## amorphous HfO2 with 6.7 OH/nm², reaction O-[C3H9Si]* + Hf(MeCp)2Me(OMe) → O-Hf(MeCp)2(OMe)* + [C3H9Si]Me (Hf(MeCp)2Me(OMe) = methoxo(methyl)bis(methylcyclopentadienyl)hafnium) at a full inhibitor layer of (dimethylamino)trimethylsilane (bound by SiMe3(NMe2) + H* → SiC3H9* + C2H7N; 2.5 per nm²), less one molecule per cell,, 1.19 nm² supercell
rev-vdW-DF2//r²SCAN+rVV10 results
remark: not checked against measurements; an unconfirmed saddle; one patch of a glass that a learned potential made
transition-state energy (relative to the separated reactants): 2.05 eV
activation barrier (from the adsorbed state): 3.00 eV